First-principles data

rVV10 gives LaInSe2 (space group R3m) a lowest optical phonon at the zone centre (negative if imaginary) of 43.69 cm⁻¹.